Calculated properties

(11-20) PTeY2 surface (P63/mmc), slab thickness = 8.1 Å; r2SCAN; density of states within about 0.2 eV of the Fermi level 0.488 states/eV per atom
Ba3N2NiO (P4/mmm), P substituting for N, sublattice concentration 1/8; PBEsol (remark: doubtful); largest spin moment on one atom 0.924 μB
Al2Co2Cu (I4/mmm); MACE-MPA-0 (machine-learned potential) (remark: doubtful: it relaxed to a cell whose proportions differ from the given one's by over 8%; without LO-TO splitting); highest zone-center phonon frequency 294 cm-1
BS3Te4Y8 (R-3m), neutral Te monovacancy (site 1 of 2), 32-atom supercell, elemental reference states; LDA (remark: doubtful: it includes the strain energy of another functional's geometry); formation energy 4.01 eV